We ran r2SCAN+U on the (22-1) surface of NaCrSi2O6 (C2/c) and found that its surface energy γ is 1.3 J/m^2.
When the (31-2) surface of Na4SiO4 (P-1) is calculated with DFT (r2SCAN), the surface energy γ is 0.7 J/m^2.